DFT results

Crystal, Space group, Case, Functional, Remark, Result
tetragonal RuMnScSi2, "I-4m2, tetragonal", -, HSEsol, -, average DOS within approximately ±0.2 eV of the Fermi level 0.266 states/eV per atom; spin polarization around the Fermi energy 15.36 %; highest spin moment of any atom 3.482 μB
RbSr2BiO5, Immm, "F substituting for O (6-fold site), 1 in 20", HSE06, doubtful: it includes the strain energy of another functional's geometry, energy of substitution -0.5 eV
monoclinic Ga3In2Sc2N7, "Cm, monoclinic", -, HSE06, -, computed band gap 2.8 eV
Fe2Sc4SiGe3, Cm, -, PBEsol, -, formation energy -0.7 eV/atom
tetragonal MoCs2Cl4Br2, "I4/mmm, tetragonal", "rubidium at the cesium position, 1 in 8", vdW-DF-cx, -, total spin moment ms of the cell 8 μB; highest spin moment of any atom 1.599 μB
monoclinic HgCd4S3Te2, "Cm, monoclinic", -, MS-PBEl, -, computed E_LUMO − E_HOMO 0.000 eV
TiCuAl4, I4/mmm, -, PBEsol, -, average DOS within approximately ±0.4 eV of the Fermi level 0.822 states/eV per atom
CdZnS2, Cm, "neutral Cd vacancy (site 1 of 2), 32-atom cell", HSE06, -, computed maximum gap around the Fermi energy 2.139 eV; computed E_LUMO − E_HOMO 0.000 eV; total spin moment ms of the cell 2 μB; highest spin moment of any atom 0.357 μB
Cd4SnS4Se, Cm, -, HSE06, "doubtful: the average over energy may be far from the value at the Fermi level itself, and can even change the other way", average DOS within approximately ±0.4 eV of the Fermi level 0.068 states/eV per atom
rhombohedral Zn3Hg3CdTe7, "R3m, rhombohedral", "neutral antisite mercury on the zinc sublattice (site 1 of 3), 42-atom cell", HSE06, -, mean outward displacement of first-shell atoms from the defect site 0.133 Å; maximum host-atom displacement 0.164 Å
orthorhombic GaNiYb(001), "Pnma, orthorhombic", 3.7 Å film, r2SCAN, doubtful, average DOS within approximately ±0.2 eV of the Fermi level 2.358 states/eV per atom
tetragonal Co4ScSb2(100), "P4_2/mnm, tetragonal", 10.9 Å film, PBEsol, -, specific surface energy 1.6 J m⁻²
trigonal TlYGeBr6, "P312, trigonal", -, MGGAC, -, computed maximum gap around the Fermi energy 3.888 eV; computed E_LUMO − E_HOMO 3.888 eV
monoclinic BiSrO2Cl(010), "P2_1/m, monoclinic", 8.4 Å film, r2SCAN, -, specific surface energy 0.5 J m⁻²
orthorhombic TiCuGe, "Pnma, orthorhombic", "arsenic at the germanium position, 25% As", SCAN, -, average DOS within approximately ±0.4 eV of the Fermi level 0.595 states/eV per atom
La2Al2Se, R-3m, -, N12, doubtful: it includes the strain energy of another functional's geometry, formation energy -1.1 eV/atom